{"formula": "dilead trioxide", "sg": "#63", "case": "(010) facet, 16.6 Å thin film", "xc": "GGA-PBEsol", "CBM depth below vacuum [eV]": 4.16}
{"formula": "disodium disulfide", "sg": "#157", "case": "neutral vacancy on the S sublattice (V_S) (site 2 of 2), in the sulfur-rich limit, using a cell of 36 atoms", "xc": "GGA-PBEsol", "formation energy E_f [eV]": 0.64}
{"formula": "magnesium metavanadate", "sg": "#12", "case": "neutral vacancy on the O sublattice (v_O) (3-fold site), 27-atom host supercell", "xc": "GGA-PBEsol", "net spin magnetisation per cell [μB]": 2, "highest spin moment of any atom [μB]": 1.384}
{"formula": "nickel", "case": "(111) facet, 18.0 Å thin film", "xc": "SevenNet-l3i5 (machine-learned potential)", "surface energy [J/m^2]": 1.93, "observed": "Ni (Fm-3m): mean surface energy = 1.82 J/m²"}